FeCoB (Cm)
functional: DFT (PBE)
avg. NN distance at the Co site (15 neighbors): 2.474 angstrom